Computed values

We ran hybrid DFT (HSE06) on CoPtNi3Al3(110) surface (space group #99) (6.0 Å thick layer) and found that its DOS within ~0.2 eV of EF is 0.350 states/eV per atom.

When a film with its surfaces parallel to the (100) planes of SrCuO2 (around 9 angstroms thick, outermost copper swapped out for nickel) is calculated with DFT-PBEsol, the DOS within ~0.2 eV of EF is 0.399 states/eV per atom, the spin polarisation of the electronic states near the Fermi level is -39.67 % and the largest single-site spin moment (m_max) is 0.543 μB.

We ran optPBE-vdW on Ir3Sn4(10-11) surface (space group #166) (10.7 Å thick layer) (remark: doubtful) and found that its DOS within ~0.2 eV of EF is 0.538 states/eV per atom.

We ran hybrid DFT (HSE06) on TaPd2(100) surface (space group #71) (4.3 Å thick layer) and found that its DOS within ~0.2 eV of EF is 0.503 states/eV per atom.

When Pt7Ag2(0001) surface (space group #162) (20.7 Å thick layer) is calculated with SCAN+rVV10, the DOS within ~0.2 eV of EF is 0.993 states/eV per atom.

When W6Mo(001) surface (space group #69) (15.6 Å thick layer) is calculated with DFT (r2SCAN), the DOS within ~0.2 eV of EF is 0.597 states/eV per atom.

We ran DFT (r2SCAN) on YRhSb(110) surface (space group #216) (9.1 Å thick layer) and found that its DOS within ~0.2 eV of EF is 0.676 states/eV per atom.

When TiTaZnC(11-20) surface (space group #160) (9.2 Å thick layer) is calculated with DFT (LDA), the DOS within ~0.2 eV of EF is 0.647 states/eV per atom.

When TiIrPt (space group #194) is calculated with optB88-vdW, the DOS within ~0.2 eV of EF is 0.648 states/eV per atom.

When Ir2Si(001) surface (space group #62) (3.8 Å thick layer) is calculated with DFT (LDA), the DOS within ~0.2 eV of EF is 1.193 states/eV per atom.

When Cu5Al2Si(100) surface (space group #139) (5.6 Å thick layer) is calculated with r²SCAN+D4, the DOS within ~0.2 eV of EF is 0.316 states/eV per atom.

When a free-standing 2D crystal of TiSbSe4 (space group #12) (2-layer) is calculated with r²SCAN-L, the DOS within ~0.2 eV of EF is 0.377 states/eV per atom.

We ran HISS on CoPdSb2(10-10) surface (space group #164) (13.7 Å thick layer) and found that its DOS within ~0.2 eV of EF is 0.406 states/eV per atom.

We ran DFT (r2SCAN) on a film with its surfaces parallel to the (100) planes of TaV5C4 (thickness: approx. 12 Å, indexing: ordered cell, substitution: W for outermost V) and found that its DOS within ~0.2 eV of EF is 0.596 states/eV per atom.

When Ti2NbAl3(11-20) surface (space group #164) (9.0 Å thick layer) is calculated with DFT (LDA), the DOS within ~0.2 eV of EF is 0.895 states/eV per atom.

When the (001) surface of Fe2IrRh6 (space group C2/m) (6.4 Å film) is calculated with DFT (LDA), the DOS within ~0.2 eV of EF is 1.714 states/eV per atom, the spin polarisation of the electronic states near the Fermi level is -5.01 % and the largest single-site spin moment (m_max) is 2.941 μB.

When the (001) surface of Rh (space group Fm-3m) (13.2 Å film) is calculated with DFT-PBEsol, the DOS within ~0.2 eV of EF is 1.426 states/eV per atom.

When a film with its surfaces parallel to the (100) planes of ZrAu2Al2 (around 8 angstroms thick, outermost aluminum swapped out for gallium) is calculated with DFT-PBEsol (remark: doubtful: the cells may differ in a second way, such as a distortion that only some of them made, so their differences needn't come from the stated change), the DOS within ~0.2 eV of EF is 0.556 states/eV per atom.

When the (110) surface of TiIrPdCu (space group F-43m) (10.7 Å film) is calculated with HSE12s, the DOS within ~0.2 eV of EF is 0.333 states/eV per atom.

We ran HSEsol on Zr3NbBi(001) surface (space group #12) (11.0 Å thick layer) and found that its DOS within ~0.2 eV of EF is 1.044 states/eV per atom.

We ran DFT (r2SCAN) on the (010) surface of Ti2GaSi3 (space group Amm2) (3.6 Å film) and found that its DOS within ~0.2 eV of EF is 0.789 states/eV per atom.

We ran DFT (LDA) on a film with its surfaces parallel to the (001) planes of indium monoselenide (InSe) (around 9 angstroms thick, outermost indium swapped out for lead) and found that its DOS within ~0.2 eV of EF is 0.302 states/eV per atom.

When Ti2V2Mn(101) surface (space group #139) (11.8 Å thick layer) is calculated with hybrid DFT (HSE06), the DOS within ~0.2 eV of EF is 0.674 states/eV per atom.

When a film with its surfaces parallel to the (110) planes of HfZr2Ag (around 9 angstroms thick, outermost zirconium swapped out for scandium) is calculated with DFT-PBEsol, the DOS within ~0.2 eV of EF is 1.058 states/eV per atom.